Simulation summary

Compound & Space group & Case & Method & Result \\
\hline
ordered Ga$_{0.5}$Al$_{0.5}$P & Pmc2$_{1}$, no. 26 & +1.2% uniaxial strain along [001] & DFT (PBEsol) & m$_{e}$* 0.27 m0 \\
FePb$_{2}$Se$_{2}$Te & P3m1, no. 156 & - & vdW-DF-cx & magnetic moment 0.67 Bohr magnetons per atom \\